* Ag4SiGeS6 (space group P21): ωB97X (remark: doubtful: it includes the strain energy of another functional's geometry) energy of mixing from Ag2SiS3 and Ag2GeS3 in the P21/c structure 0.877 meV/atom